First-principles data

Calculations on Re substituting for Mg (Re(Mg)) in MgO (overall spin moment 1 μB when the defect charge is 0, 0 μB when it is -1) with HISS (remark: the carrier changes its orbital on the way; such barriers missed their lab check, and real ones can be far lower) yield a height of the crossing point above the initial-state minimum in the configuration coordinate diagram, electron capture at q = 0 of 0.01 eV and an Eb (Marcus), electron capture, q = 0 of 0.01 eV. Calculations on C substituting for O (C(O)) in A-type La₂O₃ (overall spin moment 2 μB when the defect charge is +2, 1 μB when it is +1) with HISS (remark: one charge is never the lowest (negative U); the host also self-traps holes; such barriers missed their lab check, and real ones can be far lower) yield a classical barrier for hole capture at charge state +1 (configuration-coordinate diagram) of 1.80 eV and a ΔEb for h⁺ capture (Marcus), initial charge state +1 of 1.47 eV. With HISS, we obtain for a defect pair of C substituting for Si and a N monovacancy (C(Si)–V(N)) in β-Si₃N₄ (P6₃/m) (3-coordinate N site, mean N–Si bond length 1.74 Å, spin-only moments 0 μB (charge -1) and 1 μB (charge -2), charge -2 in a higher-lying local minimum) (remark: such barriers missed their lab check, and real ones can be far lower) a height of the crossing point above the initial-state minimum in the configuration coordinate diagram, electron capture at q = -1 of 0.05 eV and an Eb (Marcus), electron capture, q = -1 of 0.06 eV. Calculations on a defect pair of Si substituting for As and a Ga monovacancy (Si(As)–V(Ga)) in GaAs (overall spin moment 1 μB when the defect charge is -1, 0 μB when it is -2) with HISS (remark: one charge is never the lowest (negative U); from an extrapolated curve; such barriers missed their lab check, and real ones can be far lower) yield a height of the crossing point above the initial-state minimum in the configuration coordinate diagram, electron capture at q = -1 of 0.43 eV. Calculations on Fe substituting for Ga (Fe(Ga)) in CuAu-I ordered GaInAs₂ (overall spin moment 5 μB when the defect charge is 0, 4 μB when it is -1) with HISS (remark: a lower electronic state was found; a real capture probably passes through an excited state; from an extrapolated curve; such barriers missed their lab check, and real ones can be far lower) yield a height of the crossing point above the initial-state minimum in the configuration coordinate diagram, electron capture at q = 0 of 1.59 eV. With HSE06, we obtain for Au substituting for Ge (Au(Ge)) in rutile GeO₂ (P4₂/mnm) (net spin moment: 0 μB for charge +1, 1 μB for charge 0, metastable defect configuration for charge 0) (remark: the carrier changes its orbital on the way; from an extrapolated curve; such barriers missed their lab check, and real ones can be far lower) a height of the crossing point above the initial-state minimum in the configuration coordinate diagram, electron capture at q = +1 of 0.09 eV. Calculations on Be substituting for Al (Be(Al)) in sapphire (Al₂O₃) (overall spin moment 3 μB when the defect charge is +2, 2 μB when it is +1) with HSE06 (remark: the spin is unsure; such barriers missed their lab check, and real ones can be far lower) yield a classical barrier for hole capture at charge state +1 (configuration-coordinate diagram) of 0.14 eV. With HISS, we obtain for a defect pair of W substituting for Hf and a H interstitial (W(Hf)–Hᵢ) in monoclinic HfO₂ (P2₁/c) (overall spin moment 1 μB when the defect charge is 0, 2 μB when it is -1) (remark: such barriers missed their lab check, and real ones can be far lower) a height of the crossing point above the initial-state minimum in the configuration coordinate diagram, electron capture at q = 0 of 0.00 eV and an Eb (Marcus), electron capture, q = 0 of 0.00 eV. With HSE06, we obtain for C substituting for O (C(O)) in ZrHfO₄ (Pc) (on the O sublattice with 2 Hf and 2 Zr neighbours, average bond length 2.19 Å, total magnetization 1 μB for q = -1 and 0 μB for q = -2) (remark: one charge is never the lowest (negative U); the host also self-traps holes; from an extrapolated curve; such barriers missed their lab check, and real ones can be far lower) a classical barrier for hole capture at charge state -2 (configuration-coordinate diagram) of 1.00 eV. Calculations on a N interstitial (Nᵢ) in baddeleyite (ZrO₂) (overall spin moment 0 μB when the defect charge is -1, 1 μB when it is -2) with r2SCAN (remark: a lower electronic state was found; one charge is never the lowest (negative U); one vibration describes it poorly; from an extrapolated curve; such barriers missed their lab check, and real ones can be far lower) yield a height of the crossing point above the initial-state minimum in the configuration coordinate diagram, electron capture at q = -1 of 0.87 eV and an Eb (Marcus), electron capture, q = -1 of 0.44 eV. With HSE06, we obtain for a defect pair of Be substituting for Si and Cl substituting for C (Be(Si)–Cl(C)) in 4H-SiC (on a hexagonal C lattice site and a quasi-cubic Si lattice site, total spin moment 1 μB in the 0 charge state and 0 μB in the -1 charge state) (remark: depends on the cell's size; such barriers missed their lab check, and real ones can be far lower) a height of the crossing point above the initial-state minimum in the configuration coordinate diagram, electron capture at q = 0 of 0.01 eV and an Eb (Marcus), electron capture, q = 0 of 0.02 eV. Calculations on a defect pair of Al substituting for Ga and an O monovacancy (Al(Ga)–V(O)) in β-Ga₂O₃ (C2/m) (3 Ga around the O site (mean 1.91 Å) and 6 O around the Ga site (mean 2.00 Å), M = 0 μ_B for charge +2, 1 μ_B for charge +1, charge +2 in its metastable form) with HISS (remark: one charge is never the lowest (negative U); the pair isn't bound at some charges; one vibration describes it poorly; from an extrapolated curve; such barriers missed their lab check, and real ones can be far lower) yield a height of the crossing point above the initial-state minimum in the configuration coordinate diagram, electron capture at q = +2 of 0.08 eV and an Eb (Marcus), electron capture, q = +2 of 0.04 eV.